Calculated properties

Formula	System	Method	Remark	Result
Si-N bond breaking by H2O in the water-solvated Si(CH3)2(NH2)-NHSiH3 cluster model of SiCN	3 further explicit waters, in pure water, associative path	ωB97M-V/SMD//B3LYP-D4	this method missed its lab check; no saddle was found, so a constrained structure stands in for it	ΔG of TS1 for Si-O bond formation at 25 °C with respect to the separate reactants 83.5 kJ/mol
Si(SiH3)3-H + HO2⁻ reaction (aqueous Si-H oxidation, cluster model of Si)	no further explicit waters, etchant at 1 mol/L, multistep oxidation	PBE0-D3(BJ)/SMD//B3LYP-D4	this method missed its lab check; no saddle was found, so a constrained structure stands in for it; in ωB97M-V/SMD it lies below a neighboring minimum, so is no barrier from that side; with so few waters the separated reactants lie too high, so the etchant seems too reactive	ΔG of TS1 for Si-O bond formation at 25 °C with respect to the separate reactants 25.6 kJ/mol
Ga-As bond breaking by OH⁻(aq) in GaAs modeled as a GaCl2(H2O)-AsH2 cluster	3 further explicit waters, etchant at 1 mol/L, hydrolysis	ωB97M-V/C-PCM//B3LYP-D4	this method missed its lab check; includes the metal's uptake of water; the metal may hold too few waters	G(TS1) − G(separated reactants) for Ga-O formation and Ga-As cleavage at 25 °C 17.5 kJ/mol; Int free energy relative to the separate reactants at 25 °C (bond broken, no new non-water group on the metal) 5.0 kJ/mol
aqueous oxidation of the Ge-Ge bond of Ge(OGeH3)3-GeH3 (a cluster model of germanium under its native oxide) by peracetic acid	3 further explicit waters, etchant at 1 mol/L, multistep oxidation	ωB97M-V/C-PCM//B3LYP-D4	this method missed its lab check; a structure keeps a stray imaginary mode; the vibrations don't confirm a saddle	ΔG‡(TS1) relative to separated reactants (Ge–O formation + 2 H transfers, 25 °C) 89.5 kJ/mol
NH3-assisted H2O2 oxidation of the Si-Si bond of the Si model cluster Si(SiH3)3-SiH3 in aqueous solution	3 further explicit waters, etchant at 1 mol/L, its parts already together, multistep oxidation	r2SCAN-D4/SMD//B3LYP-D4	this method missed its lab check; the vibrations don't confirm a saddle	ΔG of TS1 for Si-O bond formation at 25 °C with respect to the separate reactants 59.4 kJ/mol
aqueous oxidation of the Si(OH)F-Si back bond at an edge site of an H-capped Si10 cluster modelling silicon (100), by H2O2 with HCl	3 further explicit waters, etchant at 1 mol/L, its parts already together, multistep oxidation	r2SCAN-D4/SMD//B3LYP-D4	this method missed its lab check; in ωB97M-V/SMD it lies below a neighboring minimum, so is no barrier from that side	ΔG‡(TS1) relative to separated reactants (Si–O formation + 2 H transfers, 25 °C) 42.1 kJ/mol
oxidation of the Si–C bond in Si(OSiH3)(OH)2-CH3 (a cluster model of a low-k organosilicate dielectric) by aqueous H2O2	3 further explicit waters, etchant at 1 mol/L, multistep oxidation	r2SCAN-D4/SMD//B3LYP-D4	this method missed its lab check; in ωB97M-V/SMD it lies below a neighboring minimum, so is no barrier from that side	ΔG‡(TS1) relative to separated reactants (Si–O formation + 2 H transfers, 25 °C) 78.6 kJ/mol
the aqueous oxidation of the Ge-Si bond of GeH2(SiH3)-SiH3 (a cluster model of SiGe) by H2O2	2 further explicit waters, etchant at 1 mol/L, multistep oxidation	PBE0-D3(BJ)/SMD//B3LYP-D4	this method missed its lab check; in ωB97M-V/SMD it lies below a neighboring minimum, so is no barrier from that side	ΔG‡(TS1) relative to separated reactants (Si–O formation + 2 H transfers, 25 °C) 115.2 kJ/mol
the aqueous cleavage of the Si-O bond of Si(OSiH3)(OH)2-OSiH3 (a cluster model of SiO2) by H3PO4	3 further explicit waters, etchant at 1 mol/L, associative path	LC-ωPBE-D3(BJ)/SMD//B3LYP-D4	this method missed its lab check	first transition-state free energy with respect to infinitely separated reactants (silicon–oxygen bond formation and hydrogen transfer, 25 °C) 56.4 kJ/mol
Si-N bond breaking by aqueous NH4⁺/HF2⁻ etchant in the Si nitride model cluster Si(NH2)F2-N(SiH3)2	3 further explicit waters, etchant at 1 mol/L, its parts already together, associative path	ωB97M-V/C-PCM//B3LYP-D4	this method missed its lab check; in ωB97M-V/SMD it lies below a neighboring minimum, so is no barrier from that side	first transition-state free energy with respect to infinitely separated reactants (silicon–fluorine bond formation and hydrogen transfer, 25 °C) 38.1 kJ/mol; TS4 Gibbs energy ΔG referenced to the separate reactants at 25 °C (transfer of hydrogen) -40.6 kJ/mol
the aqueous cleavage of the Si-H bond of SiH2(OH)-H by HF	3 further explicit waters, etchant at 1 mol/L, associative path	r2SCAN-D4/SMD//B3LYP-D4	this method missed its lab check; in ωB97M-V/SMD it lies below a neighboring minimum, so is no barrier from that side	ΔG‡(TS1) relative to separated reactants (Si–F formation + 2 H transfers, 25 °C) 44.6 kJ/mol
the aqueous cleavage of the Si-H bond of Si(SiH3)F2-H (a cluster model of silicon) by OH⁻ with N(CH3)4⁺	3 further explicit waters, etchant at 1 mol/L, its parts already together, associative path	ωB97M-V/C-PCM//B3LYP-D4	this method missed its lab check; no saddle was found, so a constrained structure stands in for it	first transition-state free energy with respect to infinitely separated reactants (silicon–oxygen bond formation and hydrogen transfer, 25 °C) 31.0 kJ/mol
H3PO4-induced splitting of the Si–N bond in a water-solvated silicon nitride cluster (SiF3-NHSi(OH)3)	3 further explicit waters, etchant at 1 mol/L, associative path	PBE0-D3(BJ)/SMD//B3LYP-D4	this method missed its lab check; the vibrations don't confirm a saddle	ΔG of TS1 for Si-O bond formation at 25 °C with respect to the separate reactants 21.6 kJ/mol
solution-phase oxidation by HO2⁻ of the Si–Si linkage in SiH2(SiH3)–SiH3 (a cluster mimicking silicon, with water as solvent)	no further explicit waters, etchant at 1 mol/L, multistep oxidation	r2SCAN-D4/SMD//B3LYP-D4	this method missed its lab check; no saddle was found, so a constrained structure stands in for it; with so few waters the separated reactants lie too high, so the etchant seems too reactive	ΔG of TS1 for Si-O bond formation at 25 °C with respect to the separate reactants 25.7 kJ/mol
wet-etch step in which aqueous H2O2 breaks the V-O bond of the V2O5 cluster model VO(OH)2-OVO(OH)2 while keeping its own O-O bond	3 further explicit waters, etchant at 1 mol/L, a path on which the metal first binds the new group	ωB97M-V/C-PCM//B3LYP-D4	this method missed its lab check; includes the metal's uptake of water; the metal may hold too few waters; forms with a further bridge, which can be much lower, were left out	ΔG of TS1 for V-O bond formation at 25 °C with respect to the separate reactants 51.4 kJ/mol; Gibbs energy of the 2nd intermediate with respect to the infinitely separated reactants at 25 °C (bond retained, new group other than water coordinated to the metal) 23.3 kJ/mol; ΔG(TS3, H transfer) vs. separated reactants at 25 °C 33.5 kJ/mol
H3O⁺-assisted hydrolysis of SiH2(GeH3)–OH (a cluster mimicking SiGe) at the Si–O bond in water	3 further explicit waters, etchant at 1 mol/L, associative path	DLPNO-CCSD(T)/CBS//B3LYP-D4 plus ωB97M-V/SMD solvation	this method missed its lab check; in ωB97M-V/SMD it lies below a neighboring minimum, so is no barrier from that side; probably too high, as the hydronium must stay beside the bond	first transition-state free energy with respect to infinitely separated reactants (silicon–oxygen bond formation and hydrogen transfer, 25 °C) 48.6 kJ/mol; G_rel of transition state 2 (H transfer and Si–O bond rupture, 25 °C, zero at the isolated reactants) 51.0 kJ/mol